Calculated properties

We ran PET-OMat-S (machine-learned potential) on CuRhSbAs (No. 156) and found that its shear modulus (VRH average) is 18.29 GPa, its Young's modulus E in the Hill approximation is 51.76 GPa, its C11 is 129.6 GPa, its C12 is 91.36 GPa, its C13 is 76.34 GPa and its C33 is 171.7 GPa.